Simulation summary

compound & symmetry & system & functional & remark & result & observed \\
\hline
ordered Ge0.25Si0.75 & P-4m2, tetragonal & Cu substituting for Si, ordered alloy, Wyckoff position 2g with 2 Si and 2 Ge neighbors at an average distance of 2.38 Å & DD-RSH-CAM & may be too deep; less sure for a partly filled d or f shell; this method missed its lab check & transition level above valence band (0/-1) 0.48 eV; transition level below conduction band (0/-1) 0.42 eV & - \\
B interstitial inside the layer of free-standing monolayer 2H-MoTe2 & - & - & rev-vdW-DF2 & such values missed their lab check & transition level above valence band (+1/0) 0.47 eV; transition level below conduction band (+1/0) 0.64 eV; transition level relative to the vacuum level (+1/0) -4.61 eV; transition level above valence band (0/-1) 0.85 eV; transition level below conduction band (0/-1) 0.26 eV; transition level relative to the vacuum level (0/-1) -4.23 eV & - \\
diamond cubic Si & Fd-3m & interstitial Hf, net spin 3 μB at charge +1 and 2 μB at charge 0 & HISS & the spin is unsure; this method missed its lab check & transition level above valence band (+1/0) 1.16 eV; transition level below conduction band (+1/0) 0.26 eV & Si (Fd-3m): defect level below the conduction band 0.4 eV (single crystal, for Hf, donor, interstitial, DLTS) \\
one Au adatom on the S-terminated face of free-standing Janus WSSe monolayer (2H phase) & - & - & hybrid DFT (HSE06) & such values missed their lab check & transition level above valence band (+1/0) 0.62 eV; transition level below conduction band (+1/0) 1.62 eV; transition level relative to the vacuum level (+1/0) -5.20 eV; transition level above valence band (0/-1) 2.26 eV; transition level below conduction band (0/-1) -0.02 eV; transition level relative to the vacuum level (0/-1) -3.56 eV & - \\
monoclinic HfO2 & P21/c, monoclinic & C substituting for O, O site in a shell of 3 Hf, mean radius 2.08 Å, charge states +2 and +1 with net moments of 0 μB and 1 μB respectively, the +2 state being metastable & HISS & one charge is never the lowest (negative U); the spin is unsure; a lower electronic state was found; this method missed its lab check & transition level above valence band (+2/+1) 3.30 eV; transition level below conduction band (+2/+1) 3.28 eV & - \\
ferroelectric LiNbO3 & R3c, rhombohedral & N interstitial defect & G0W0 from r2SCAN + r2SCAN relaxation energies & a lower state may be missing; the host's gap is unsure; not converged with the cell's size; not checked against measurements & transition level above valence band (0/-1) 3.32 eV & - \\
substitutional Nb at the Mo site in a freestanding 2H-MoS2 monolayer under a tensile biaxial strain of 2% & - & - & r2SCAN+rVV10+SOC & such values missed their lab check & transition level above valence band (+1/0) -0.28 eV; transition level below conduction band (+1/0) 1.57 eV; transition level relative to the vacuum level (+1/0) -6.29 eV; transition level above valence band (0/-1) 0.48 eV; transition level below conduction band (0/-1) 0.81 eV; transition level relative to the vacuum level (0/-1) -5.53 eV & - \\
additional nickel atom in the amorphous SiO2 matrix & - & averaged over cells with only the lowest-energy site of each counted & PBEsol on r2SCAN geometries & not checked against measurements; a learned potential made the glass & transition level above valence band (+2/+1) 0.77 eV & - \\
α-Al2O3 & - & Ir interstitial defect, total spin moment of 0 μB in the +1 charge state and 1 μB in the 0 charge state & DD-r2SCAN & one charge is never the lowest (negative U) & transition level above valence band (+1/0) 6.51 eV; transition level below conduction band (+1/0) 3.64 eV & - \\
Rh on Pt's site in free-standing monolayer 1T-PtSe2 & - & - & dielectric-dependent range-separated hybrid r2SCAN & such values missed their lab check & transition level above valence band (+1/0) 0.15 eV; transition level below conduction band (+1/0) 2.33 eV; transition level relative to the vacuum level (+1/0) -6.30 eV; transition level above valence band (0/-1) 0.89 eV; transition level below conduction band (0/-1) 1.58 eV; transition level relative to the vacuum level (0/-1) -5.55 eV & - \\
wurtzite BeO & P63mc, hexagonal & Sb substituting for Be & G0W0 from r2SCAN + r2SCAN relaxation energies & an unsure finite-size correction; the host's gap may be too narrow; not converged with the cell's size; not checked against measurements & transition level above valence band (+3/+2) 3.62 eV; transition level above valence band (+2/+1) 3.88 eV; transition level above valence band (-2/-3) 8.66 eV & - \\
amorphous indium gallium zinc oxide (In:Ga:Zn = 1:4:1 in atomic ratio) with interstitial oxygen & - & at a site where it rests at charge 0 as a peroxide ion, with O bonded to Ga at 1.91 Å, Zn at 1.94 Å, and O bonded to Ga at 1.86 Å, In at 2.26 Å & DFT (r2SCAN) & a learned potential made the glass; not checked against measurements, and a related check on crystals missed; one site in one model; includes a lasting rearrangement of the glass & transition level above valence band (0/-2) 0.74 eV & - \\
c-BN & - & Si substituting for B, lowest-energy configuration for each charge state & hybrid DFT (HSE06) & not checked against measurements & transition level above valence band (+1/-1) 5.77 eV; pressure coefficient of the transition level's height above the valence band (+1/-1) 11 meV/GPa; pressure coefficient of the transition level's depth below the conduction band (+1/-1) -8 meV/GPa & - \\
anatase O2Ti & I41/amd, tetragonal & Sr substituting for Ti & hybrid DFT (HSE06) & the host's gap is unsure & transition level above valence band (0/-2) 1.62 eV; transition level below conduction band (0/-2) 2.06 eV & - \\
one Cu interstitial in FSG (SiOF) with 7% F & - & averaged over cells with only the lowest-energy site of each counted & PBEsol on r2SCAN geometries & not checked against measurements; the glass is a bond-switching model & transition level above valence band (+1/-1) 4.10 eV & - \\
ordered Hf0.5Zr0.5O2 & P21, monoclinic & N substituting for O, ordered alloy structure, 2a position with a local environment of 2 Zr, 1 Hf and 1 O, site–neighbour distances averaging 2.21 Å & hybrid DFT (HSE06) & a charge may not be stable; an unsure finite-size correction; the carriers may be the host's own; the host's gap may be too narrow; not checked against measurements & transition level above valence band (+5/+4) 0.15 eV; transition level below conduction band (+5/+4) 5.59 eV & - \\